gaseous Si(NMe2)2(OH), name: bis(dimethylamido)(hydroxo)silicon
functional: ωB97M-V//ωB97X-D3(BJ)
Si(3p) character of the hole left by vertical ionisation: 36 %
Si(3s) character of the hole left by vertical ionisation: 20 %
N(2p) character of the hole left by vertical ionisation: 19 %
O(2p) character of the hole left by vertical ionisation: 8 %
H(1s) character of the hole left by vertical ionisation: 4 %
C(2p) character of the hole left by vertical ionisation: 4 %

a-InGaZnO₄, Ga atom (bonded to 4 O; 3.87 Å from the defect) at an O vacancy (charge 0; the missing O was bonded to 1 In, 1 Ga and 2 Zn; nearest metals In at 1.7 Å, Zn at 1.9 Å, Zn at 2.1 Å, Ga at 2.6 Å and In at 3.3 Å)
functional: LAK on r2SCAN geometries
remark: such values missed their lab check; a learned potential made the glass
⁷¹Ga quadrupolar coupling constant C_Q: 24.6 MHz

N(CH₃)₃* → CH₃N(CH₂)CH₃* + H* on Al/Ni-terminated NiAl(110)
functional: harmonic transition-state theory on rev-vdW-DF2
remark: this method missed its lab check on barriers
log10 of the rate constant of the forward reaction in s⁻¹ at 200 °C: 0.3
log10 of the rate constant of the forward reaction in s⁻¹ at 300 °C: 2.4
log10 of the rate constant of the forward reaction in s⁻¹ at 400 °C: 3.9
log10 kb (s⁻¹ per site, unit coverages) at 300 °C: 5.7
log10 γ at 300 °C, γ = reaction probability per gas-surface collision: -6.2

clean molybdenum (110) surface, MoO2Cl2 adsorbed on a full inhibitor layer of chlorotrimethylsilane (bound by SiMe3Cl → SiC3H9* + Cl*; 2.0 per nm²), less one molecule per cell,, 1.54 nm² supercell
functional: r2SCAN+rVV10
remark: not checked against measurements
molecular ΔE_ads (negative for binding): -5.47 eV

SiBrI₂* → SiBrI* + I* on the Si-terminated NbSi₂(101̄2) surface
functional: harmonic transition-state theory on r2SCAN+rVV10//rev-vdW-DF2
remark: the same calculation in rev-vdW-DF2 missed its lab check on barriers
log10 of the rate constant of the forward reaction in s⁻¹ at 200 °C: 11.8
log10 of the rate constant of the forward reaction in s⁻¹ at 300 °C: 11.9
log10 of the rate constant of the forward reaction in s⁻¹ at 400 °C: 12.0
log10 kb (s⁻¹ per site, unit coverages) at 300 °C: 6.2

gas-phase dissociation SiH3(Me-amd) → SiH3 + Me-amd, Me-amd: N,N'-dimethylacetamidinato
functional: CCSD(T)//ωB97X-D3(BJ)
remark: not checked against measurements
bond strength (BDE, 0 K): 3.93 eV

low-cristobalite SiO₂ (101) facet terminated by single silanols at 4.9/nm², O atom (bonded to Mo) of intact adsorbed MoOCl4, surface coverage 0.61 nm⁻²
functional: r2SCAN+rVV10
O–Mo bond length: 1.65 Å
z − z(top heavy atom of the adsorbate-free surface): 3.6 Å

short-circuited W(110)/Pca2_1-Hf₀.₅Zr₀.₅O₂(001)/W(110) heterostructure, 8-cation-plane ordered alloy film, W (bcc) strained to match, abrupt contacts, up-polarized single-domain state, P vs. cubic fluorite, top contact with 1/2 added H per terminal cation
functional: r2SCAN+rVV10
remark: not checked against measurements
zero-field OOP polarization of the mid-film geometry (ref. cubic fluorite): 57.3 μC/cm2
electric flux density at the center of the film: 57.7 μC/cm2
out-of-plane strain ε33 at the film's midplane (reference: bulk at the same in-plane lattice): -0.2 %
mean bulk cation–anion polar displacement along the out-of-plane direction: 0.29 Å

a-Ga₂O₃, O atom (bonded to 3 Ga; 2.99 Å from the defect) at an O vacancy holding one H (charge +1; as H on metal; the missing O was bonded to 3 Ga; nearest metals Ga at 1.7 Å, Ga at 1.9 Å, Ga at 2.5 Å, Ga at 3.1 Å and Ga at 3.5 Å)
functional: r2SCAN
remark: such values missed their lab check; a learned potential made the glass
oxygen-17 quadrupolar coupling C_Q: 6.61 MHz
η (EFG): 0.33

the gas-phase dissociative ionization e⁻ + Sc(SH) → Sc⁺ + SH + 2 e⁻
functional: r2SCAN-D4//ωB97X-D3(BJ)
remark: not checked against measurements; a ground state's spin is unsure; an electronic state is unsure
0 K thermochemical threshold energy: 9.73 eV

non-crystalline In-Ga oxide of metal composition In:Ga = 3:1, In atom (bonded to 6 O at 2.09 to 2.30 Å), pristine, quenched model 1
functional: LAK on r2SCAN geometries
remark: such values missed their lab check, which had only other elements; a learned potential made the glass
¹¹⁵In quadrupolar coupling constant C_Q: 119 MHz

Al(CH₃)Br* → Al(CH₃)* + Br* on the Al-terminated Al₃Ti(110) surface
functional: r2SCAN+rVV10//rev-vdW-DF2
remark: this method puts whole depositions too far uphill
ΔE of reaction with adsorbates at infinite separation: 0.19 eV

the reaction SiH2N(CH3)2* → SiHN(CH3)2* + H* on W(110)
functional: RPBE//rev-vdW-DF2
remark: the top lies below the separated reactants or products
forward activation barrier from the adsorbed reactant: -0.28 eV

aqueous cleavage of the Ge-O bond of Ge(GeH3)3-OGeH3 (a cluster model of germanium's native oxide) by water, pure water, 3 explicit water molecules added, direct reaction, no adduct formed
functional: LC-ωPBE-D3(BJ)/SMD//B3LYP-D4
remark: this method missed its lab check
Gibbs free energy of the reactant complex relative to the separated reactants at 25 °C: 6.5 kJ mol⁻¹
ΔG‡ relative to separated reactants (Ge-O forming, Ge-O breaking, 4 H transfers, 25 °C): 99.7 kJ mol⁻¹
G(product complex) − G(separated reactants) at 25 °C: 19.0 kJ mol⁻¹

the gas-phase reaction TaCl4(NHMe) → TaHCl4 + HN=CH2
functional: r2SCAN-D4//PBE0-D3(BJ)
remark: not checked against measurements; the saddle lies below the separated products
single-step barrier height in enthalpy at 298 K: 184.9 kJ mol⁻¹

a C dangling bond (backed by three C, a C on a Si site of the top layer) near the interface of SiO2 on the polar faces of 4H-SiC (model 4), 0.9 Å into the 4H-SiC from interface 1, the Si face, (0001), of 4H-SiC against SiO2, total charge +1, reaction: C-H → bare C + H in a nearby bond
functional: r2SCAN
remark: one path at one site in one model; the bonds that change differ from those named; the same calculation in HSE06 missed its lab check
reverse reaction barrier: 0.13 eV

splitting of the Si–N linkage of Si(NHSiH₃)(OSiH₃)(OH)-NHSiH₃ (a molecular model of silicon oxynitride) by the F⁻ anion in aqueous media, 3 additional explicit H₂O, etchant at 1 mol L⁻¹, associative reaction path
functional: ωB97M-V/SMD//B3LYP-D4
remark: this method missed its lab check
G(product complex) − G(separated reactants) at 25 °C: -1.8 kJ mol⁻¹

HfO₂:In,Ta (3.12 and 3.12 cat%, respectively) in the monoclinic P21/c phase, 0 GPa, Hf₃₀InTaO₆₄ quasirandom supercell, single configuration
functional: PBEsol
mean static dielectric constant at fixed strain: 18.5
minimum principal value of the static relative permittivity tensor at fixed strain: 15.1
intermediate principal clamped static permittivity ε^S: 19.1
largest principal static εr at constant strain: 21.2

F adatom on Ru(0001) precovered with 9.8 F atoms per nm², surface cell area 1.02 nm²
functional: optB88-vdW//rev-vdW-DF2
remark: the same calculation in rev-vdW-DF2 missed its lab check on clean surfaces
E_ads (negative if bound): -3.73 eV
coverage-induced change in adsorption energy from the clean surface (positive if weaker): 0.52 eV

surface reaction BH₂_ads → BH_ads + H_ads on single-crystal Cu(111)
functional: RPBE//rev-vdW-DF2
forward activation barrier from the adsorbed reactant: 0.52 eV

bare Rh(111), C atom (bonded to 3 H and Si; one of 3 alike) of intact adsorbed SiMe3(NMe2), coverage 1.01 per nm²
functional: r2SCAN ΔSCF on r2SCAN+rVV10 geometries
remark: its lab check passed, but had no case like this
binding energy Eb of the carbon 1s level with respect to the Fermi energy after calibration to one experimental line: 284.00 eV

gas-phase reaction BH2(OtBu) → BH + tBuOH
functional: r2SCAN-D4//PBE0-D3(BJ)
remark: not checked against measurements; the program warned about an electronic state
heat of reaction at 298 K (ΔH, negative if exothermic): 514.9 kJ mol⁻¹

cuprite (copper(I) oxide), Mo in an interstitial position (Moᵢ)
functional: HSE06
remark: the guest may have taken a host atom's site; this charge state isn't settled
nearest-neighbour distance dNN of Mo (neighbour: O), charge +2: 1.95 Å
nearest-neighbour distance dNN of Mo (neighbour: O), charge +1: 1.96 Å

(100) facet of δ-Ni₂Si (b < a < c setting), Ni-terminated, with adsorbed PF₃, surface cell area 1.05 nm²
functional: optB88-vdW//rev-vdW-DF2
remark: not checked against measurements
average chemisorption or physisorption energy per adsorbate at 1.0 per nm², negative if bound: -1.63 eV
average chemisorption or physisorption energy per adsorbate at 1.9 per nm², negative if bound: -1.63 eV
average chemisorption or physisorption energy per adsorbate at 2.9 per nm², negative if bound: -1.63 eV
average chemisorption or physisorption energy per adsorbate at 3.8 per nm², negative if bound: -1.60 eV
average chemisorption or physisorption energy per adsorbate at 4.8 per nm², negative if bound: -1.48 eV
average chemisorption or physisorption energy per adsorbate at 5.7 per nm², negative if bound: -1.34 eV

slab of Si(100)-(2×1) with each dimer atom capped by one Cl and 3.4 caps per nm² subsequently exchanged for F, recoil ejection of F from the surface, one trajectory with 6.889 eV imparted along the outward normal to F lying 0.42 Å below the uppermost atom and held to the surface by 1 F-Si bond, 1.18 nm² surface cell at 0 K
functional: r2SCAN molecular dynamics
maximum attractive force on the departing F atom: 4.10 eV/Å
vertical distance risen by F at the point of strongest force: 0.45 Å
ejection angle from the surface normal as the F clears the surface: 18 deg
E_kin,∥(F) on clearing the surface: 0.07 eV
kinetic energy Ek of the slab as the fluorine atom comes free of the surface: 0.35 eV
maximum atomic displacement in the slab as the F atom clears the surface: 0.45 Å

trimolybdenum silicide (Mo₃Si) [Pm3̄n, cubic], freestanding 0.43 nm (100) film, 3 atomic layers thick, two Mo/Si-terminated surfaces, T = 300 K, current parallel to the more resistive in-plane <100> axis
functional: RPBE on rescaled r2SCAN geometries
remark: not checked against measurements
ballistic-limit G/W: 5.18 G₀/nm
G_ballistic/A: 0.931 ×10¹⁵ S/m²
ratio of ballistic conductance per cross-sectional area to that of the bulk: 1.16
conductivity ratio σ/σ_bulk assuming equal, constant relaxation times: 0.923
relative contribution of the majority spin channel to the total ballistic conductance: 44 %

the gas-phase dissociative ionization e⁻ + NbCl5(OH2) → NbCl5 + H2O⁺ + 2 e⁻
functional: r2SCAN-D4//ωB97X-D3(BJ)
remark: not checked against measurements
0 K thermochemical threshold energy: 12.99 eV

(001) silicon with Hf₀.₅Zr₀.₅O₂ over an interlayer of SiO₂, Si atom (bonded to 2 O at 1.62 to 1.65 Å and 2 Si at 2.38 to 2.40 Å; 0.3 Å into the Si from the Si/SiO2 interface at the channel's lower face) in a stack
functional: HSE06 ΔSCF
remark: atoms' shifts narrowly missed their lab check; one small model of the interface; the frozen core made Si's shifts 12% too large in test molecules
Si 2p XPS peak shift towards higher binding energy from the average position inside the elemental silicon: 1.81 eV

reaction of the silicon oxynitride model cluster Si(OSiH₃)₂(NH₂)-NHSiH₃ with HF and H₃O⁺ in water to break the Si–N bond, 1 M pre-complexed etchant, +3 explicit H2O, associative route
functional: B3LYP-D4/C-PCM
remark: this method missed its lab check; probably overstates the barrier, as another protonated group would leave first; another path, with a much lower barrier, may be taken instead; ωB97M-V's Si-N barriers are far below those from measured etch rates
rise in G at 25 °C evaluated between the same two points as the ωB97M-V barrier: 29.3 kJ mol⁻¹

otherwise pristine GaAs(001)-(2×4)β2, reaction Ga(CH3)2* → GaCH3* + CH3(g) (desorption of a radical) at a surface As atom at the trench's edge, 2.55 nm² surface cell
functional: r2SCAN+rVV10
length of the Ga-C bond before it breaks: 1.95 Å

gas-phase dissociative ionization e⁻ + SnCl3(NHMe) → SnCl2(NHMe)⁺ + Cl + 2 e⁻
functional: PBE0-D3(BJ)//ωB97X-D3(BJ)
remark: not checked against measurements
0 K thermochemical threshold energy: 11.34 eV

an isolated pair of neutral Na and Sr atoms, lowest electronic state found, head-on collision, by centre-of-mass energy
functional: scalar-relativistic LDA
remark: not checked against measurements
turning-point distance for a collision energy of 1 eV: 2.511 Å
turning-point distance for a collision energy of 3 eV: 2.062 Å
turning-point distance for a collision energy of 10 eV: 1.615 Å
turning-point distance for a collision energy of 30 eV: 1.288 Å
turning-point distance for a collision energy of 100 eV: 0.945 Å
turning-point distance for a collision energy of 300 eV: 0.698 Å